Simulation summary

Within r2SCAN+rVV10, the reaction La(acac)* + Hacac(g) → La(acac)2* + H* (on O) at a top La atom (originally bonded to 6 O) on unfunctionalized hexagonal La$_2$O$_3$(0001) (1.20 nm² cell) (remark: not checked against measurements; crowded by its periodic images) is found to have a reaction energy of the ligand's uptake of -2.19 eV.

The reaction AlCl* + F* + SiCl4(g) → AlCl2* + SiFCl3(g) at the added Al atom (originally bonded to 5 F) on α-AlF$_3$(01$\bar{1}$2) with one extra AlF$_3$ formula unit (1.92 nm² cell) was studied in RPBE//r2SCAN+rVV10 (remark: not checked against measurements; a state may be metastable), where its reaction energy of the ligand's uptake equals 0.07 eV.